Simulation summary

first transition state in the aqueous cleavage of the Si-H bond of Si(SiH3)(SnH3)(OH)-H (a cluster model of SiGeSn) by HF, 3 further explicit waters, etchant at 1 mol/L, associative path; at this point: Si-F forms and 2 H transfers by ωB97M-V/SMD//B3LYP-D4 -> Si-H Wiberg bond order (bond to the leaving group) 0.89, intrinsic atomic orbital partial charge on the central silicon atom 0.77 e, intrinsic atomic orbital (IAO) charge of the departing hydrogen -0.16 e, WBI of the forming Si–F bond 0.20
intermediate in the aqueous oxidation of the Si-H bond of SiH(SiH3)2-H (a cluster model of silicon) by ClO⁻, 3 further explicit waters, etchant at 1 mol/L, multistep oxidation; at this point: adduct by ωB97M-V/SMD//B3LYP-D4 -> Si-H Wiberg bond order (bond to the leaving group) 0.79, intrinsic atomic orbital partial charge on the central silicon atom 0.33 e, intrinsic atomic orbital (IAO) charge of the departing hydrogen -0.25 e, Wiberg bond index (WBI) for the new Si-O bond 0.26
intermediate in the aqueous cleavage of the Si-H bond of Si(OSiH3)(SiH3)2-H (a cluster model of silicon's native oxide) by F⁻, 3 further explicit waters, etchant at 1 mol/L, associative path; at this point: adduct by ωB97M-V/SMD//B3LYP-D4 -> Si-H Wiberg bond order (bond to the leaving group) 0.92, intrinsic atomic orbital partial charge on the central silicon atom 0.69 e, intrinsic atomic orbital (IAO) charge of the departing hydrogen -0.14 e, Wiberg bond index (WBI) for the new Si-F bond 0.14
the transition state in the aqueous cleavage of the Si-H bond of Si(SiH3)(SnH3)(OH)-H (a cluster model of SiGeSn) by water, 3 further explicit waters, in pure water, direct path with no adduct; at this point: Si-O forms, Si-H breaks and 3 H transfers by ωB97M-V/SMD//B3LYP-D4 -> Si-H Wiberg bond order (bond to the leaving group) 0.45, intrinsic atomic orbital partial charge on the central silicon atom 0.90 e, intrinsic atomic orbital (IAO) charge of the departing hydrogen -0.29 e, WBI of the forming Si–O bond 0.68
intermediate in the aqueous oxidation of the Si-H bond of Si(GeH3)2(SiH3)-H (a cluster model of SiGe) by HO2⁻, 3 further explicit waters, etchant at 1 mol/L, multistep oxidation; at this point: adduct by ωB97M-V/SMD//B3LYP-D4 -> Si-H Wiberg bond order (bond to the leaving group) 0.90, intrinsic atomic orbital partial charge on the central silicon atom 0.44 e, intrinsic atomic orbital (IAO) charge of the departing hydrogen -0.15 e, Wiberg bond index (WBI) for the new Si-O bond 0.38
the first transition state in the aqueous cleavage of the Si-H bond of SiH(GeH3)2-H (a cluster model of SiGe) by HF, 3 further explicit waters, etchant at 1 mol/L, associative path; at this point: Si-F forms and 2 H transfers by ωB97M-V/SMD//B3LYP-D4 -> Si-H Wiberg bond order (bond to the leaving group) 0.91, intrinsic atomic orbital partial charge on the central silicon atom 0.57 e, intrinsic atomic orbital (IAO) charge of the departing hydrogen -0.17 e, WBI of the forming Si–F bond 0.27
second transition state in the aqueous cleavage of the Si-H bond of SiF3-H by HF, 3 further explicit waters, etchant at 1 mol/L, associative path; at this point: Si-O forms by ωB97M-V/SMD//B3LYP-D4 -> Si-H Wiberg bond order (bond to the leaving group) 0.82, intrinsic atomic orbital partial charge on the central silicon atom 1.79 e, intrinsic atomic orbital (IAO) charge of the departing hydrogen -0.25 e, WBI of the forming Si–O bond 0.07
the first transition state in the aqueous cleavage of the Si-H bond of Si(GeH3)(SiH3)2-H (a cluster model of SiGe) by F⁻, 3 further explicit waters, etchant at 1 mol/L, associative path; at this point: Si-F forms by ωB97M-V/SMD//B3LYP-D4 -> Si-H Wiberg bond order (bond to the leaving group) 0.93, intrinsic atomic orbital partial charge on the central silicon atom 0.26 e, intrinsic atomic orbital (IAO) charge of the departing hydrogen -0.12 e, WBI of the forming Si–F bond 0.16
first intermediate in the aqueous cleavage of the Si-H bond of Si(SiH3)(PH2)(OH)-H (a cluster model of silicon with phosphorus) by OH⁻, 3 further explicit waters, etchant at 1 mol/L, associative path; at this point: adduct by ωB97M-V/SMD//B3LYP-D4 -> Si-H Wiberg bond order (bond to the leaving group) 0.85, intrinsic atomic orbital partial charge on the central silicon atom 1.01 e, intrinsic atomic orbital (IAO) charge of the departing hydrogen -0.21 e
first transition state in the aqueous oxidation of the Si-H bond of Si-H on the dimer of a nine-atom cage cut from Si(100) and capped with H (a cluster model of silicon) by HO2⁻, 3 further explicit waters, etchant at 1 mol/L, multistep oxidation; at this point: Si-O forms by ωB97M-V/SMD//B3LYP-D4 -> Si-H Wiberg bond order (bond to the leaving group) 0.93, intrinsic atomic orbital partial charge on the central silicon atom 0.21 e, intrinsic atomic orbital (IAO) charge of the departing hydrogen -0.10 e, WBI of the forming Si–O bond 0.15
the second transition state in the aqueous cleavage of the Si-H bond of Si(OSiH3)2(SiH3)-H (a cluster model of silicon's native oxide) by HF, 3 further explicit waters, etchant at 1 mol/L, associative path; at this point: Si-H breaks and H transfer by ωB97M-V/SMD//B3LYP-D4 -> Si-H Wiberg bond order (bond to the leaving group) 0.36, intrinsic atomic orbital partial charge on the central silicon atom 1.42 e, intrinsic atomic orbital (IAO) charge of the departing hydrogen -0.27 e
third transition state in the aqueous oxidation of the Si-H bond of Si(GeH3)2(OH)-H (a cluster model of SiGe) by peracetic acid, 3 further explicit waters, etchant at 1 mol/L, multistep oxidation; at this point: H-O forms, Si-H breaks, O-O breaks and 3 H transfers by ωB97M-V/SMD//B3LYP-D4 -> Si-H Wiberg bond order (bond to the leaving group) 0.59, intrinsic atomic orbital partial charge on the central silicon atom 0.87 e, intrinsic atomic orbital (IAO) charge of the departing hydrogen -0.15 e
second transition state in the aqueous cleavage of the Si-H bond of Si(GeH3)2F-H (a cluster model of SiGe) by water, 3 further explicit waters, in pure water, associative path; at this point: Si-H breaks and H transfer by ωB97M-V/SMD//B3LYP-D4 -> Si-H Wiberg bond order (bond to the leaving group) 0.37, intrinsic atomic orbital partial charge on the central silicon atom 1.06 e, intrinsic atomic orbital (IAO) charge of the departing hydrogen -0.28 e
intermediate in the aqueous cleavage of the Si-H bond of Si(AsH2)(SiH3)(OH)-H (a cluster model of silicon with arsenic) by HF2⁻, 3 further explicit waters, etchant at 1 mol/L, associative path; at this point: adduct by ωB97M-V/SMD//B3LYP-D4 -> Si-H Wiberg bond order (bond to the leaving group) 0.87, intrinsic atomic orbital partial charge on the central silicon atom 1.00 e, intrinsic atomic orbital (IAO) charge of the departing hydrogen -0.20 e, Wiberg bond index (WBI) for the new Si-F bond 0.38
the first transition state in the aqueous cleavage of the Si-H bond of Si(SiH3)3-H (a cluster model of silicon) by OH⁻, 3 further explicit waters, etchant at 1 mol/L, associative path; at this point: Si-O forms by ωB97M-V/SMD//B3LYP-D4 -> Si-H Wiberg bond order (bond to the leaving group) 0.80, intrinsic atomic orbital partial charge on the central silicon atom 0.15 e, intrinsic atomic orbital (IAO) charge of the departing hydrogen -0.25 e, WBI of the forming Si–O bond 0.20
the intermediate in the aqueous cleavage of the Si-H bond of SiH(SiH3)2-H (a cluster model of silicon) by HF, 3 further explicit waters, etchant at 1 mol/L, associative path; at this point: adduct by ωB97M-V/SMD//B3LYP-D4 -> Si-H Wiberg bond order (bond to the leaving group) 0.91, intrinsic atomic orbital partial charge on the central silicon atom 0.47 e, intrinsic atomic orbital (IAO) charge of the departing hydrogen -0.17 e, Wiberg bond index (WBI) for the new Si-F bond 0.25
intermediate in the aqueous cleavage of the Si-H bond of Si-H at a corner of a ten-atom cage cut from silicon and capped with H, as on a (111) face (a cluster model of silicon) by OH⁻, 3 further explicit waters, etchant at 1 mol/L, associative path; at this point: adduct by ωB97M-V/SMD//B3LYP-D4 -> Si-H Wiberg bond order (bond to the leaving group) 0.90, intrinsic atomic orbital partial charge on the central silicon atom 0.52 e, intrinsic atomic orbital (IAO) charge of the departing hydrogen -0.15 e, Wiberg bond index (WBI) for the new Si-O bond 0.50
transition state in the aqueous cleavage of the Si-H bond of Si(BH3⁻)(SiH3)(OH)-H (a cluster model of silicon with boron) by water, 3 further explicit waters, in pure water, direct path with no adduct; at this point: Si-O forms, Si-H breaks and 3 H transfers by ωB97M-V/SMD//B3LYP-D4 -> Si-H Wiberg bond order (bond to the leaving group) 0.28, intrinsic atomic orbital partial charge on the central silicon atom 1.06 e, intrinsic atomic orbital (IAO) charge of the departing hydrogen -0.42 e, WBI of the forming Si–O bond 0.60
first transition state in the aqueous cleavage of the Si-H bond of Si(GeH3)3-H (a cluster model of SiGe) by HF, 3 further explicit waters, etchant at 1 mol/L, associative path; at this point: Si-F forms and 2 H transfers by ωB97M-V/SMD//B3LYP-D4 -> Si-H Wiberg bond order (bond to the leaving group) 0.91, intrinsic atomic orbital partial charge on the central silicon atom 0.45 e, intrinsic atomic orbital (IAO) charge of the departing hydrogen -0.14 e, WBI of the forming Si–F bond 0.26
intermediate in the aqueous oxidation of the Si-H bond of Si(GeH3)3-H (a cluster model of SiGe) by H2O2, 3 further explicit waters, etchant at 1 mol/L, multistep oxidation; at this point: adduct by ωB97M-V/SMD//B3LYP-D4 -> Si-H Wiberg bond order (bond to the leaving group) 0.90, intrinsic atomic orbital partial charge on the central silicon atom 0.41 e, intrinsic atomic orbital (IAO) charge of the departing hydrogen -0.15 e, Wiberg bond index (WBI) for the new Si-O bond 0.33
intermediate in the aqueous cleavage of the Si-H bond of Si(OSiH3)(SiH3)2-H (a cluster model of silicon's native oxide) by HF2⁻, 3 further explicit waters, etchant at 1 mol/L, associative path; at this point: adduct by ωB97M-V/SMD//B3LYP-D4 -> Si-H Wiberg bond order (bond to the leaving group) 0.92, intrinsic atomic orbital partial charge on the central silicon atom 0.66 e, intrinsic atomic orbital (IAO) charge of the departing hydrogen -0.14 e, Wiberg bond index (WBI) for the new Si-F bond 0.15
SiH3-H in aqueous solution, before any attack on the bond shown by the dash by ωB97M-V/SMD//B3LYP-D4 -> Si-H Wiberg bond order (bond to the leaving group) 0.97, intrinsic atomic orbital partial charge on the central silicon atom 0.59 e, intrinsic atomic orbital (IAO) charge of the departing hydrogen -0.15 e, E_HOMO -12.002 eV, orbital energy of the possibly diffuse LUMO 1.336 eV
the fourth transition state in the aqueous oxidation of the Si-H bond of Si(NH2)3-H (a cluster model of hydrogen-rich nitride or polysilazane) by H2O2, 3 further explicit waters, etchant at 1 mol/L, multistep oxidation; at this point: 2 H transfers by ωB97M-V/SMD//B3LYP-D4 -> Si-H Wiberg bond order (bond to the leaving group) 0.78, intrinsic atomic orbital partial charge on the central silicon atom 1.48 e, intrinsic atomic orbital (IAO) charge of the departing hydrogen -0.28 e
intermediate in the aqueous oxidation of the Si-H bond of Si(OSiH3)3-H (a cluster model of silicon's native oxide) by H2O2 with F⁻, 3 further explicit waters, etchant at 1 mol/L, its parts already together, multistep oxidation; at this point: adduct by ωB97M-V/SMD//B3LYP-D4 -> Si-H Wiberg bond order (bond to the leaving group) 0.80, intrinsic atomic orbital partial charge on the central silicon atom 1.62 e, intrinsic atomic orbital (IAO) charge of the departing hydrogen -0.23 e